DFT results

formula, space group, functional, calculated band gap [eV]
orthorhombic SnI₃Br, "Pmn2₁, #31", DFT-LDA, 1.7